Simulation summary

Compound  Case  Functional  Remark  Solute segregation energy from the preferred site in bulk ruthenium (negative for binding) [eV]
diffusion of P along the Ru(0001)–TiN(111) coincidence boundary, TiN being Ti-terminated  16:13 surface unit cells, twist angle 13.9°, in-plane strain in TiN of 0.3% and 0.3%  PBEsol  the same calculation in r2SCAN missed its lab check; an idealized interface  -1.34
B diffusion along the (11-23)[1-100] symmetric tilt grain boundary in hcp Ru  -  PBEsol  the same calculation in r2SCAN missed its lab check  -2.26
Co diffusion along the coincidence interface of Ru(0001) with β-Si3N4(0001)  25:3 surface unit cells, twist angle 30°, in-plane strain in Si$_3$N$_4$ of 2.6% and 2.6%  PBEsol  the same calculation in r2SCAN missed its lab check; an idealized interface  -0.81
F diffusion along the coincidence interface of Ru(0001) with Si-terminated 3C-SiC(111)  4:3 surface unit cells, twist angle 30°, in-plane strain in SiC of 1.4% and 1.4%  PBEsol  the same calculation in r2SCAN missed its lab check; an idealized interface; not relaxed in its magnetic state  -2.83